Calculations on the (110) surface of Ti2Nb2O9 [Pmmn] with DFT (r2SCAN) yield a specific surface energy of 0.7 J m⁻². With r2SCANh, we obtain for bismuth pyrotitanate [No. 46] a calculated smallest direct gap of 3.80 eV, a calculated energy gap including spin-orbit interaction of 3.42 eV, a mass density of 7.31 g cm⁻³ and an energy above the lowest-energy combination of other phases of 19 meV per atom. When Bi2Ti2O7 (Fd-3m) is measured, the band gap is 3.0 eV.